r2SCAN run on SrRh2Si (Pmmn) finished: absorption cross section per unit volume of a small sphere in water from 400 to 700 nm = 19 μm²/μm³, absorption cross section per unit volume of a small sphere in water from 700 to 1350 nm = 4.6 μm²/μm³
r2SCAN run on Ti2ReHg (P4/mmm) finished: absorption cross section per unit volume of a small sphere in water from 400 to 700 nm = 8.5 μm²/μm³, absorption cross section per unit volume of a small sphere in water from 700 to 1350 nm = 4.2 μm²/μm³
r2SCAN run on YAu3Al2 (Cmmm) finished: absorption cross section per unit volume of a small sphere in water from 400 to 700 nm = 17 μm²/μm³, absorption cross section per unit volume of a small sphere in water from 700 to 1350 nm = 7.0 μm²/μm³
r²SCAN+rVV10 run on ZnSnAs2 (zinc tin arsenide) (R3m) finished: absorption cross section per unit volume of a small sphere in water from 400 to 700 nm = 6.6 μm²/μm³, absorption cross section per unit volume of a small sphere in water from 700 to 1350 nm = 2.4 μm²/μm³